rutile GeO2 (P42/mnm), Ga on Ge's site next to Si on Ge's site, charge 0, spin 1/2, about Cs symmetry, nucleus: Ge with 6 O at 1.88 to 1.93 Å, 4.29 Å from the atom with the most spin; HSE06 (remark: the isotropic part lacks core polarization); isotropic hyperfine coupling A_iso of the ⁷³Ge nucleus 0.99 MHz; anisotropic ⁷³Ge hyperfine coupling constant b (A∥ = a + 2b) 0.01 MHz
diamond-cubic Ge (#227), substitutional manganese atom, at the measured lattice, charge -1, spin 2, about Cs symmetry, nucleus: Ge with 4 Ge at 2.43 to 2.46 Å, 4.02 Å from the atom with the most spin, mean of 2 alike; PBEsol on HSE06 geometries (remark: the isotropic part lacks core polarization); isotropic hyperfine coupling A_iso of the ⁷³Ge nucleus -4.28 MHz; anisotropic ⁷³Ge hyperfine coupling constant b (A∥ = a + 2b) -0.18 MHz
zinc-blende SiGe (F-43m), Sn on Ge's site next to a vacancy of Si, an ordered alloy, charge +1, spin 1/2, about Cs symmetry, nucleus: Ge with 3 Si at 2.40 to 2.44 Å, 3.86 Å from the atom with the most spin, mean of 2 alike; HSE06 (remark: sensitive to the k-mesh; rough, as it's sensitive to the k-mesh; the isotropic part lacks core polarization); isotropic hyperfine coupling A_iso of the ⁷³Ge nucleus -22.6 MHz; anisotropic ⁷³Ge hyperfine coupling constant b (A∥ = a + 2b) -4.03 MHz